Calculated properties

a-InGaO (In:Ga = 1:1), O atom (bonded to 4 In; 2.86 Å from the defect) at an O vacancy (charge 0; the missing O was bonded to 3 In and 1 Ga; nearest metals In at 1.7 Å, Ga at 1.8 Å, In at 2.2 Å, In at 2.6 Å and Ga at 3.0 Å); HSE06 on r2SCAN geometries (remark: such values missed their lab check; a learned potential made the glass); nuclear quadrupole coupling constant C_Q of ¹⁷O: -3.47 MHz
a-InZnO (In:Zn = 1:1), O atom (bonded to 2 In and 2 Zn; 3.60 Å from the defect) at an O vacancy (charge 0; the missing O was bonded to 1 In and 2 Zn; nearest metals Zn at 1.7 Å, In at 1.8 Å, Zn at 2.3 Å, Zn at 3.4 Å and Zn at 3.5 Å); r²SCAN (remark: such values missed their lab check; a learned potential made the glass; the structure isn't a minimum in HSE06); nuclear quadrupole coupling constant C_Q of ¹⁷O: -1.71 MHz; EFG tensor asymmetry: 0.17
amorphous In-Ga-Zn oxide (In:Ga:Zn = 3:1:2), O atom (bonded to 4 In; 2.94 Å from the defect) at an O vacancy (charge 0; the missing O was bonded to 3 In and 1 Ga; nearest metals In at 1.5 Å, Ga at 1.8 Å, In at 2.3 Å, In at 2.4 Å and Zn at 3.0 Å); HSE06 on r2SCAN geometries (remark: such values missed their lab check; a learned potential made the glass; it may ionize in a larger cell); nuclear quadrupole coupling constant C_Q of ¹⁷O: -2.50 MHz
a-InGaZnO (In:Ga:Zn = 10:1:1), O atom (bonded to 3 In; 2.85 Å from the defect) at an O vacancy (charge +2; the missing O was bonded to 3 In and 1 Ga; nearest metals Ga at 2.0 Å, In at 2.3 Å, In at 2.4 Å, In at 2.9 Å and In at 3.5 Å); HSE06 on r2SCAN geometries (remark: such values missed their lab check; a learned potential made the glass; includes a lasting rearrangement of the glass); nuclear quadrupole coupling constant C_Q of ¹⁷O: 5.88 MHz
amorphous In-Ga-Zn oxide (In:Ga:Zn = 1:2:1), O atom (bonded to 2 Ga and 1 Zn at 1.85 to 1.91 Å), defect-free, quenched sample 6; r2SCAN with semicore states (remark: such values missed their lab check; a learned potential made the glass); nuclear quadrupole coupling constant C_Q of ¹⁷O: 4.88 MHz
a-GaZnO (Ga:Zn = 1:5), O atom (bonded to 4 Zn; to 5 Zn without the defect; 1.77 Å from the defect) at interstitial H (charge +1; as a hydroxyl; nearest metals Zn at 2.5 Å, Zn at 2.5 Å, Zn at 2.6 Å, Zn at 2.8 Å and Zn at 2.9 Å); r²SCAN (remark: such values missed their lab check; a learned potential made the glass; includes a lasting rearrangement of the glass; the sign means little, as η is near 1); nuclear quadrupole coupling constant C_Q of ¹⁷O: 3.58 MHz; EFG tensor asymmetry: 0.98
a-InZnO (In:Zn = 2:1), O atom (bonded to 3 In and 1 Zn at 2.05 to 2.57 Å), defect-free quenched configuration #4; r2SCAN with semicore states (remark: such values missed their lab check; a learned potential made the glass); nuclear quadrupole coupling constant C_Q of ¹⁷O: -3.30 MHz
amorphous In-Zn oxide (In:Zn = 1:2), O atom (bonded to 1 In and 3 Zn; 1.79 Å from the defect) at an O vacancy (charge +2; the missing O was bonded to 1 In and 3 Zn; nearest metals Zn at 1.6 Å, Zn at 2.2 Å, Zn at 2.2 Å, In at 3.2 Å and In at 3.3 Å); HSE06 on r2SCAN geometries (remark: such values missed their lab check; a learned potential made the glass; includes a lasting rearrangement of the glass); nuclear quadrupole coupling constant C_Q of ¹⁷O: -2.95 MHz